* In2GeS4 (Pnma), electrons: HSE06 with spin–orbit coupling maximum PF/τ at 600 K with a Seebeck coefficient of at least 100 μV/K in magnitude 6.1 ×10¹⁰ W/(m K² s), maximum PF/τ at 900 K with a Seebeck coefficient of at least 100 μV/K in magnitude 12 ×10¹⁰ W/(m K² s)
* Ga3AlSb4 (P-43m), holes: HSE06 with spin–orbit coupling maximum PF/τ at 600 K with a Seebeck coefficient of at least 100 μV/K in magnitude 14 ×10¹⁰ W/(m K² s), maximum PF/τ at 900 K with a Seebeck coefficient of at least 100 μV/K in magnitude 29 ×10¹⁰ W/(m K² s)
* tetragonal Bi1 Ca2 O1 Sb1 Sr2 (I4mm, tetragonal), hole carriers: r2SCAN with spin–orbit coupling (remark: The undoped crystal's own electrons and holes change the coefficient by 10 μV/K or more up to 10¹⁸ per cm³ at 900 K, and the second set's often at heavier doping and lower temperature too. Those values hang on the gap, and on giving electrons and holes the same relaxation time. r2SCAN usually makes a gap too narrow. HSE06 gives these bands a gap of 0.90 eV) maximum power factor divided by relaxation time at 300 K 4.7 ×10¹⁰ W/(m K² s), maximum power factor divided by relaxation time at 600 K 12 ×10¹⁰ W/(m K² s), maximum power factor divided by relaxation time at 900 K 19 ×10¹⁰ W/(m K² s)
* RuAsTe (P21/c), electrons: HSE06 with spin–orbit coupling maximum PF/τ at 300 K with a Seebeck coefficient of at least 100 μV/K in magnitude 19 ×10¹⁰ W/(m K² s)